r2SCAN gives a V(Sb)⁰ center in GaSb (gallium antimonide) (P42/mnm, #136) (32-atom supercell, Ga-rich conditions) (remark: doubtful) a formation energy of 2.54 eV.
HSE06 predicts that a V(S)⁰ center (site 3 of 6) in a sheet of TaSn3S6Se2 (pure-element reservoirs, 36-atom supercell) (remark: doubtful: it includes the strain energy of another functional's geometry) has a formation energy of 1.65 eV.
rVV10 gives a He(i)⁰ center in VBr2 (vanadium(II) bromide) (P-3m1, #164) (27-atom supercell, V-rich conditions) (remark: not the ground state) a formation energy of 0.38 eV.
PBEsol predicts that a V(Ge)⁰ center (site 2 of 4) in Ge4Si11C (Cm, #8) (pure-element reservoirs, 32-atom supercell) has a formation energy of 2.51 eV.
r2SCAN gives a neutral Al vacancy (site 1 of 5) in In2Al5P2As5 (Cm) (42-atom cell, from the pure elements) a formation energy of 4.68 eV.
r2SCAN+SOC predicts that a neutral S vacancy (site 1 of 4) in Cd3Hg3S4Te2 (P3m1) (48-atom cell, from the pure elements) has a formation energy of 3.31 eV.
PBEsol gives a V(P)⁰ center (site 2 of 3) in Ga8P6AsSb (Amm2, #38) (pure-element reservoirs, 32-atom supercell) a formation energy of 3.50 eV.
r2SCAN predicts that a V(Au)⁰ center (site 1 of 3) in La2Au4Al3Si (P-4m2, #115) (pure-element reservoirs, 30-atom supercell) has a formation energy of 1.88 eV.